DFT results

When the germanium–lithium complex (Ge<sub>Ga</sub>–Li<sub>Ga</sub>) in wurtzite gallium(III) nitride (charge state -1, Cs symmetry) is calculated with HSE06 at r2SCAN's lattice, the mean Li–N distance (defect Li to 4 N neighbours) is 2.042 Å.